r²SCAN gives a Zn substitutional on In (Zn_In) in bixbyite In2O3 (24d site, 6-fold O coordination, mean distance 2.19 Å) a net atomic charge of Zn from Bader analysis, defect charge state +2 of 1.43 e, a net atomic charge of Zn from Bader analysis, defect charge state +1 of 1.38 e, a net atomic charge of Zn from Bader analysis, defect charge state 0 of 1.44 e and a net atomic charge of Zn from Bader analysis, defect charge state -1 of 1.36 e.

r²SCAN+rVV10 gives a top Zn atom (originally bonded to 5 F) carrying 1 I (the surface has 1 F fewer) on (110) surface of ZnF2 (1.65 nm^2 surface supercell) a net Bader charge on the Zn atom of 1.41 e, an outward displacement of the Zn atom of 0.12 angstrom, a bond length from the Zn atom to its nearest bonded surface atom of 2.04 angstrom and a residual coordination number of the Zn atom to the surface of 5.

r²SCAN+rVV10 predicts that a top Zn atom (originally bonded to 3 O) carrying 2 Cl and 2 CH3CN (the surface has 2 H on its O atoms) on bare wurtzite ZnO(10-10) (1.34 nm² cell) (remark: a state may be metastable) has a net Bader charge on the Zn atom of 1.34 e, an overall QTAIM (Bader) charge of the ligands of -1.18 e, an outward displacement of the Zn atom of 2.33 angstrom, a bond length from the Zn atom to its nearest bonded surface atom of 1.95 angstrom and a residual coordination number of the Zn atom to the surface of 1.

r²SCAN predicts that a Zn substitutional on Si (Zn_Si) in 3C-CSi (F-43m) (remark: this charge state isn't settled) has a net atomic charge of Zn from Bader analysis, defect charge state 0 of 0.88 e.

r²SCAN predicts that interstitial Zn in B4C (Cm) has a net atomic charge of Zn from Bader analysis, defect charge state +2 of 0.95 e, a net atomic charge of Zn from Bader analysis, defect charge state 0 of 0.97 e and a net atomic charge of Zn from Bader analysis, defect charge state -2 of 0.91 e.

r²SCAN predicts that a Zn substitutional on Hf (Zn_Hf) in ordered Hf0.5Zr0.5O2 (Cmmm) (remark: this charge state isn't settled) has a net atomic charge of Zn from Bader analysis, defect charge state +1 of 1.41 e and a net atomic charge of Zn from Bader analysis, defect charge state -2 of 1.41 e.

r²SCAN+rVV10 predicts that Zn at an interstitial site (Zn_i) in As2Se3 (C2/m) has a net atomic charge of Zn from Bader analysis, defect charge state +2 of 0.86 e and a net atomic charge of Zn from Bader analysis, defect charge state 0 of 0.70 e.

r²SCAN gives Zn on Ga's site in zinc-blende GaP (F-43m) a net atomic charge of Zn from Bader analysis, defect charge state -1 of 0.65 e.